First-principles data

* a-SiCN:H (39 at.% H, Si₃₆N₂₂C₂₈H₅₄), reaction Si-N + H2S → Si-SH + H-N of one molecule with one Si-N bond, one representative bond, d(Si–N) = 1.73 Å, attacked Si bound to 2 N + 2 C, leaving N to 1 H + 2 Si, angles to the bond at N = 121°, 123°: rev-vdW-DF2 on r2SCAN+rVV10 geometries (remark: not checked against measurements; the glass is a bond-switching model) encounter complex energy relative to the infinitely separated molecule and glass -0.27 eV